[r²SCAN] zinc-blende SiGe, boron–oxygen defect pair (B_Ge–O_i), an ordered alloy, charge -1, Cs symmetry, local vibrational mode: the 2nd highest of 11: Δω_harm (¹⁶O → ¹⁸O at the defect O) = -2.5 cm^-1, ¹¹B→¹⁰B isotope shift of the harmonic frequency for the defect's B atom = 21.7 cm^-1, isotopic shift Δν in the harmonic approximation (³⁰Si relative to ²⁸Si at a site 1.59 Å from the O of the defect) = -8.7 cm^-1
[r²SCAN] 4H-silicon carbide (P63mc), pair made of a carbon-on-silicon antisite defect and a vanadium-on-silicon substitution, 4H polytype, charge -1, C1 symmetry, local vibrational mode: the 5th highest of 5 found about its light atoms, mostly of atoms other than the defect's C, in a phonon gap (remark: its lab check passed, but had no case like this; the defect has a further local mode, which wasn't calculated): ¹²C→¹³C isotope shift of the harmonic frequency for the defect's C atom = -2.1 cm^-1
[r²SCAN] polar orthorhombic hafnia (Pca21), tantalum–hydrogen defect pair (Ta_Hf–H_i), charge 0, C1 symmetry, local vibrational mode: the 2nd highest of 3: H→D isotope shift of the defect's harmonic vibrational frequency = -344.6 cm^-1, H/D wavenumber ratio in the harmonic approximation on deuteration of the defect = 1.364
[r²SCAN] gallium(III) nitride, silicon–fluorine defect pair (Si_Ga–F_i), charge 0, Cs symmetry, local vibrational mode: the 7th highest of 10 found about its light atoms, shared by the defect's F and Si, in a phonon gap (remark: its lab check passed, but had no case like this; further local modes may be missing): Δω_harm (²⁸Si→³⁰Si at defect Si) = -3.4 cm^-1, ν_harm(¹⁵N) − ν_harm(¹⁴N) for substitution of one N at a distance of 1.84 Å from the defect Si = -2.0 cm^-1
[r²SCAN] zinc-blende GaAs (F-43m), Ga on As's site next to N on As's site, charge -2, Cs symmetry, local vibrational mode: the highest of 3: isotopic shift in harmonic frequency on replacing the defect's ¹⁴N with ¹⁵N = -15.2 cm^-1
[r²SCAN] zinc-blende InP (F-43m), O on P's site next to O on P's site, charge +2, C2v symmetry, local vibrational mode: the 5th highest of 6, shared by the defect's O and O, in a phonon gap (remark: its lab check passed, but had no case like this; the structure may be metastable in r2SCAN): ¹⁶O → ¹⁸O isotope shift of the harmonic frequency (both defect O atoms substituted) = -11.1 cm^-1
[r²SCAN] hexagonal lanthana (P-3m1), hafnium–nitrogen defect pair (Hf_La–N_O), charge 0, at a 4-fold site of O, C3v symmetry, local vibrational mode: the 3rd highest of 3, mostly of atoms other than the defect's N, 2-fold degenerate (remark: its lab check passed, but had no case like this; may lie within the host's longitudinal optical band): isotopic shift in harmonic frequency on replacing the defect's ¹⁴N with ¹⁵N = -0.4 cm^-1
[r²SCAN] C-type yttria, silicon–hydrogen defect pair (Si_Y–H_i), charge 0, C3 symmetry, local vibrational mode: the highest of 4, mainly a stretch of Si-H (remark: the structure may be metastable in r2SCAN): H→D isotope shift of the defect's harmonic vibrational frequency = -657.2 cm^-1, H/D wavenumber ratio in the harmonic approximation on deuteration of the defect = 1.390, Δω_harm (²⁸Si→³⁰Si at defect Si) = -2.5 cm^-1